DFT results

Task: estimate the r2SCAN meta-GGA result for Ba2CoN2(010) in C2/m, No. 12 (d_slab = 5.6 Å).
Answer: density of states within about 0.2 eV of the Fermi energy 0.203 states/eV per atom, degree of spin polarisation around EF -18.25 % and largest atomic spin magnetic moment 1.187 Bohr magnetons

Q: What does r2SCAN meta-GGA give for AuCoCu4Sn6(10-10) in P-3m1, No. 164 (d_slab = 3.5 Å)?
A: The density of states within about 0.2 eV of the Fermi energy is 0.458 states/eV per atom and the degree of spin polarisation around EF is -9.74 %.

Q: What does PBEsol+D3(BJ) give for AuSn(110) in Pm-3m, No. 221 (d_slab = 14.8 Å)?
A: The density of states within about 0.2 eV of the Fermi energy is 0.432 states/eV per atom.

Task: estimate the HSE06 hybrid DFT result for GaNi8Pt2(100) in C2/m, No. 12 (d_slab = 12.3 Å).
Answer: density of states within about 0.2 eV of the Fermi energy 0.214 states/eV per atom, degree of spin polarisation around EF -1.30 % and largest atomic spin magnetic moment 1.140 Bohr magnetons

Task: estimate the r2SCAN+SOC result for PdTa(110) in P4/nmm, No. 129 (d_slab = 7.0 Å).
Answer: density of states within about 0.2 eV of the Fermi energy 0.698 states/eV per atom

Q: What does DFT (PBEsol) give for the (100) surface of Ti4MoN4 in I4/m (6.6 Å film)?
A: The density of states within about 0.2 eV of the Fermi energy is 0.629 states/eV per atom.

Task: estimate the DFT-LDA result for Co2NiSe4(010) in C2/m, No. 12 (d_slab = 3.5 Å).
Answer: density of states within about 0.2 eV of the Fermi energy 0.889 states/eV per atom

Task: estimate the r2SCAN+SOC result for CaCuGa2Pd in I-4m2, No. 119.
Answer: density of states within about 0.2 eV of the Fermi energy 0.425 states/eV per atom

Q: What does DFT (PBEsol) give for Al2BaGe2(101) in I4/mmm, No. 139 (d_slab = 8.1 Å)?
A: The density of states within about 0.2 eV of the Fermi energy is 0.363 states/eV per atom.

Task: estimate the EV93 result for Al5NbNi2(100) in I4/mmm, No. 139 (d_slab = 3.9 Å).
Answer: density of states within about 0.2 eV of the Fermi energy 0.559 states/eV per atom

Task: estimate the HSE06 hybrid DFT result for a (001) film of La3Ni3Ge2 (about 8 Å thick (on the ordered crystal's own axes)).
Answer: density of states within about 0.2 eV of the Fermi energy 0.591 states/eV per atom

Task: estimate the DFT (PBEsol) result for Al2Sc3Zn4 in C2/m, No. 12.
Answer: density of states within about 0.2 eV of the Fermi energy 0.690 states/eV per atom, G_Hill 61.65 GPa, Hill Young's modulus EH 149.7 GPa, Voigt-Reuss-Hill Poisson ratio ν_VRH 0.214, vL (polycrystal) 5.915 km/s and polycrystalline transverse sound velocity 3.569 km/s